| crystal | space group | case | method | remark | result |
|---|---|---|---|---|---|
| amorphous oxide of In and Zn in the atomic ratio 1:2 | - | Zn atom (neighbours O at 1.92, 1.96 and 2.06 Å; H at 1.63 Å; nearest metal Zn at 2.91 Å; 1.63 Å from the defect) at interstitial H (charge -1; as H on metal; nearest metals Zn at 1.6 Å, Zn at 1.8 Å, Zn at 2.3 Å, Zn at 3.1 Å and In at 3.3 Å) | HSE06 ΔSCF on r²SCAN geometries | not checked against measurements; a learned potential made the glass; usually not the lowest form at this charge; includes a lasting rearrangement of the glass; without the cell's charged background, about 0.2 eV higher per unit of positive charge | XPS chemical shift ΔEb of the Zn 2p level relative to its mean in the defect-free film -0.11 eV |
| alpha-quartz SiO2 | P3221 | As on Si's site next to Ge on Si's site, charge 0, spin 1/2, about C1 symmetry, nucleus: Ge with 4 O at 1.71 to 1.75 Å, part of the defect, 3.0 Å from the atom with the most spin | HSE06 | this charge is never the stable one; the isotropic part lacks core polarization | smallest-magnitude principal value of the ⁷³Ge hyperfine tensor 8.47 MHz; intermediate-magnitude principal value of the ⁷³Ge hyperfine tensor 8.86 MHz; germanium-73 hyperfine interaction along the principal axis of strongest coupling 9.66 MHz |
| regular Ga-O bond near the interface of amorphous Al2O3 on β-Ga2O3(-201) | - | 1.8 Å into the β-Ga2O3 from interface 1, total charge 0, reaction: Ga-O + H2 → Ga-H + H-O | r²SCAN | one path at one site in one model; an end point may not be fully relaxed; the reactants have a lower arrangement; not checked against measurements | initial-state energy on the reaction path, measured from the bare neutral site and isolated H2 2.17 eV |
| initially bare Cu(100), after adsorbing 11.8 I per nm² | - | removal of one surface atom as CuI2(g), 1.01 nm² cell | r²SCAN+rVV10 | not checked against measurements; a rebuilt layer, which a real surface needn't reach; an upper bound | lowest removal energy found among the sites, with any ligands supplied by the surface 2.10 eV |
| CoSi2(110) slab with one C atom substituted at the Co site 1.9 Å below its Co/Si-terminated surface | - | - | RPBE on rescaled rev-vdW-DF2 geometries | the same calculation in rev-vdW-DF2 missed its lab check on pure metals | substitution energy E_sub with μ_C = E(CH4) − 2 E(H2) in the gas phase and μ_Co from FM bulk Co 4.18 eV; energy change on moving the impurity to this site from an equivalent site 3.8 Å below the surface -0.36 eV |
| gas-phase reaction e + RuH4 → RuH3⁺ + H + 2e with rearrangement of the fragment ion | - | - | CCSD(T)//ωB97X-D3(BJ) | not checked against measurements | Eth (thermochemical, 0 K) 10.78 eV |
| ruthenium monosilicide (RuSi) | Pm-3m, #221 | free-standing [100] NW (diameter 0.81 nm), 12 atoms/cell, cell formula Ru6Si6 | PBEsol on rescaled r²SCAN geometries | not checked against measurements | per-atom excess energy E_exc vs. bulk (0 K) 0.975 eV per atom; effective surface energy γ_eff at 0 K (excess energy per nominal area) 2.55 J m⁻² |
| the reaction Ta(NH3)Br3* → Ta(NH2)Br3* + H* on N-terminated ε-TaN(10-11) | - | - | optB88-vdW//rev-vdW-DF2 | this method puts whole depositions too far uphill | ΔE_rxn (species adsorbed separately) -1.22 eV |
| reaction SiCl* → Cl* + Si* on Si/Ti-terminated C54-TiSi2(131) (axes a < b < c) | - | - | optB88-vdW//rev-vdW-DF2 | the same calculation in rev-vdW-DF2 missed its lab check; the saddle is mainly another motion than the bond's breaking | activation energy from the adsorbed reactant 0.01 eV |
| 4H-silicon carbide | - | vacancy–H complex (Va(Si)–H(i)), 4H polytype, charge -1, spin 1, on the hexagonal site of Si, about C3v symmetry, nucleus: C with 1 H at 1.10 Å and 3 Si at 1.86 Å, 3.31 Å from the atom with the most spin | DD-PBE0 on HSE06 geometries | - | ¹³C isotropic hyperfine parameter a_iso -4.96 MHz; ¹³C anisotropic hyperfine parameter b (A∥ = a + 2b) -0.09 MHz; spin-up minus spin-down electron count in the atom's Voronoi cell 0.007 electrons |
| atomic Cl adsorbed on Al/Sc-terminated Al3Sc(111) precovered with 13.8 Al per nm² | - | slab area 1.16 × 10⁻¹⁴ cm² per cell | r²SCAN+rVV10//rev-vdW-DF2 | the same calculation in rev-vdW-DF2 missed its lab check on clean surfaces | adsorption energy (negative values indicate binding) -3.68 eV; coverage-induced change in adsorption energy from the clean surface (positive if weaker) 0.39 eV |
| oxygen vacancy with incorporated hydrogen near the interface between amorphous Al2O3 and the amorphous InGa3Zn2O8 beneath it | - | depth in a-Al2O3 = 1.2 Å, relative to interface 1 | HSE06 | one site in one model; a nearby site is lower; a lower state of another sort isn't counted; includes a wider rearrangement of the stack; a lower structure may be missing; the passivant doesn't stay bonded at the defect; its depth differs with its charge; not checked against measurements | energy required to remove the H atom to a free atom, with the Fermi level at the VBM of amorphous InGa3Zn2O8 5.55 eV; binding energy Eb referenced to an isolated H atom, positive for a bound state, for the Fermi level at the middle of the amorphous InGa3Zn2O8 band gap 4.11 eV |
| Ru(0001) with a quarter monolayer of atomic oxygen adsorbed at hcp hollows in a (2×2) arrangement | - | intact adsorbed AlEt3, adsorbed at an areal density of 0.99/nm² | r²SCAN on r²SCAN+rVV10 geometries | - | Φ_(surface+adsorbate) 4.68 eV |
| non-crystalline In–Ga–Zn oxide with [In]:[Ga]:[Zn] = 1:1:4 | - | Zn atom (bonded to 4 O; to 5 O without the defect; 3.31 Å from the defect) at an O vacancy (charge +2; the missing O was bonded to 1 In, 1 Ga and 2 Zn; nearest metals Ga at 2.0 Å, Zn at 2.1 Å, Zn at 2.6 Å, In at 2.7 Å and Zn at 3.2 Å) | LAK on r²SCAN geometries | such values missed their lab check; a learned potential made the glass; includes a lasting rearrangement of the glass | C_Q(⁶⁷Zn) 30.6 MHz |
| wurtzite gallium nitride | P6_3mc, #186 | Mg–vacancy complex (Mg(Ga)–Va(Ga)), charge -1, spin 3/2, about C1 symmetry, nucleus: Ga with 4 N at 1.89 to 1.96 Å, 1.89 Å from the atom with the most spin | PBEsol on HSE06 geometries | - | ⁶⁹Ga nuclear quadrupole coupling eQV_zz/h -13.3 MHz; spin-up minus spin-down electron count in the atom's Voronoi cell 0.001 electrons |
| (111) surface of aluminum carrying 0.9 Br per nm² on the terrace | - | etch step *AlBr + *Br → AlBr2(g) (the Al is an adatom, and takes Br from the terrace), periodic surface cell, 1.10 nm² in area | rev-vdW-DF2//r²SCAN+rVV10 | not checked against measurements; the open-shell product is less sure | reaction energy to the separated products 1.97 eV; E_des of the gaseous product 2.24 eV |
| CoCp2 adsorbed on Si(100)-(2×1), with one H on each dimer atom | - | coverage 0.85 × 10¹⁴ cm⁻², molecular state | RPBE-D3//r²SCAN+rVV10 | not checked against measurements; the gap nearly closes, so it's sensitive to the cell and method | E_ads (negative for stable adsorption) -0.51 eV |
| [WO2F2(OH)(H2O)]⁻ in aqueous solution | - | distorted octahedral, S = 0 | B3LYP-D4/C-PCM with no outer waters | - | bond length r(O-H) at the H bearing the most positive charge 0.971 angstrom; zero-point vibrational energy (ZPVE) 124.4 kJ mol⁻¹; CN_W 6 |
| clean NiSi(010) (Pnma setting, b the shortest axis) | - | C atom (bonded to 2 H, C and Al, and to Ni of the surface) of intact adsorbed AlEt3, adsorbed at an areal density of 0.89/nm² | RPBE ΔSCF on r²SCAN+rVV10 geometries | not checked against measurements; the thin slab distorts; the surface is metastable, as it has a lower form; at best metastable, as a reacted form is lower | core-level C 1s binding-energy shift (relative to C bonded to 2 H, C and Al in gaseous AlEt3, after adding the adsorbate-free surface's work function) -1.06 eV |
| a-TiO2 (4.1 OH/nm²) | - | tetraisopropoxohafnium adsorbed, at a gas pressure of 10 Pa, in a 1.46 nm² simulation cell | transition-state theory on rev-vdW-DF2//r²SCAN+rVV10 | not checked against measurements; one patch of a glass that a learned potential made | log10 of the equilibrium fractional coverage by the intact molecule at 250 °C, ignoring reactions 0.0 |
| HfB2 | P6/mmm | substitutional Cu impurity at the B site | PBEsol on r²SCAN geometries | not checked against measurements; may not be converged with the cell's size | solution energy of Cu relative to bulk Cu and bulk B 2.51 eV |
| gaseous PH(OiPr) | - | name: hydrido(isopropoxo)phosphorus | ωB97M-V//ωB97X-D3(BJ) | not checked against measurements | EA (adiabatic) 0.84 eV |
| amorphous indium gallium oxide (In:Ga = 1:5 in atomic ratio) with interstitial hydrogen | - | q = -1, H–Ga = 1.53 Å, nearest O at 2.16 Å from H | r²SCAN | a learned potential made the glass; this method's wavenumbers just missed their lab check | highest harmonic vibrational frequency of H 2091 1/cm; Bader charge on H -0.41 e |
| the reaction C2H2* → 2 CH* on Mo/Si-terminated tetragonal MoSi2(110) | - | - | rev-vdW-DF2 | not checked against measurements | ΔE_rxn (species adsorbed separately) -0.79 eV |
| Ta2Se8I | I422 | r2SCAN structure | r²SCAN + spin-orbit coupling + Boltzmann transport with a constant relaxation time | the same calculation in r2SCAN missed its lab check on Hall coefficients for a constant mean free path; without dispersion, so weakly bound layers or chains may lie too far apart; the mean Hall coefficient's sign depends on the scattering that is assumed; may not be converged; so anisotropic that a polycrystal's value can lie far from the mean; numerically unsure, as it hardly conducts in one direction | ordinary RH (B ∥ a, B → 0, 295 K) 6.14 ×10⁻¹⁰ m³/C; low-field ordinary RH (295 K, H ∥ c) -191 ×10⁻¹⁰ m³/C; orientation-averaged normal Hall coefficient at 295 K (low field, negative for n-type conduction) -59.6 ×10⁻¹⁰ m³/C |
| bare a-InGaZnO4 | - | surface Zn atom (bonded to 3 O, and to Cl of the adsorbate; 1.8 Å below the adsorbate-free surface's top heavy atom) beside intact adsorbed SiH2Cl2, adsorbed at an areal density of 0.86/nm² | PBEsol ΔSCF on r²SCAN+rVV10 geometries | its lab check passed, but had no case like this; one small patch, and a learned potential made the glass; its calibration, in a metal, may not carry over; at best metastable, as a reacted form is lower | Zn 2p3/2 XPS peak position on a binding-energy scale zeroed at the adsorbate-free surface's vacuum level and calibrated with one measured line 1027.67 eV |
| gas-phase reaction Cu(hfac)(vtms) → Cu(hfac) + vtms | - | hfac: hexafluoroacetylacetonate, vtms: vinyltrimethylsilane, SiC5H12 | ωB97M-V//PBE0-D3(BJ) | not checked against measurements | ΔH_298K of reaction 167.4 kJ mol⁻¹ |
| Ca-doped SrHfO3 perovskite (4 Ca replacing Sr per 8 f.u.) | - | one quasi-random cell, stress-free, space group Pm, pseudocubic axes a ≤ b ≤ c, single domain at 0 K and fixed strain | PBEsol | the same calculation in r2SCAN+rVV10 missed its lab check; the perovskite cell's tilts and polarity may come from its cation order; the cell is polar, so this may be a frozen ferroelectric's response | mean static relative permittivity 30.9; static relative permittivity along the a axis 37.0; total (electronic + ionic) dielectric constant along b 29.8; static permittivity parallel to the c axis 25.9 |
| the first transition state in the aqueous cleavage of the Si-H bond of Si(OH)2F-H by HF2⁻ | - | 3 further explicit waters, etchant at 1 mol/L, associative path; at this point: Si-F forms | B3LYP-D4/C-PCM | - | length of the Si–H bond to the leaving group 1.466 angstrom; magnitude of the imaginary wavenumber 106 1/cm; length of the forming Si–F bond 2.231 angstrom; forming bond–leaving group bond angle 79 deg |
| breaking of the Si-Si dimer bond of Si(OH)-Si by HF2⁻ in aqueous solution (silicon modeled as a nine-atom Si(100) cage, terminated with H) | - | 3 extra explicit H2O, [etchant] = 1 M, associative pathway | ωB97M-V/C-PCM//B3LYP-D4 | this method missed its lab check | maximum Gibbs energy rise from the reactants or any minimum to a later transition state at 25 °C 49.7 kJ mol⁻¹; log10 of the per-bond transition state theory rate in s⁻¹ at 25 °C in 1 M etchant 4.1 |
| amorphous In-Ga-Zn oxide (In:Ga:Zn = 3:1:2) | - | O atom (bonded to 1 In, 1 Ga and 1 Zn; 2.73 Å from the defect) at interstitial H (charge -1; as H on metal; nearest metals Zn at 1.6 Å, In at 2.1 Å, Zn at 2.6 Å, Zn at 2.7 Å and Zn at 3.1 Å) | LAK on r²SCAN geometries | such values missed their lab check; a learned potential made the glass; usually not the lowest form at this charge | nuclear quadrupole coupling constant C_Q of ¹⁷O 3.93 MHz |
| gaseous Ni(EtCp)F | - | name: (ethylcyclopentadienyl)fluoronickel | ωB97M-V//ωB97X-D3(BJ) | - | Ni(3d) character of the attached electron's orbital at the anion's equilibrium geometry 73 %; C(2p) character of the attached electron's orbital at the anion's equilibrium geometry 13 %; Ni(4s) character of the attached electron's orbital at the anion's equilibrium geometry 11 %; RMS orbital radius of the additional electron in the relaxed negative ion 1.4 angstrom |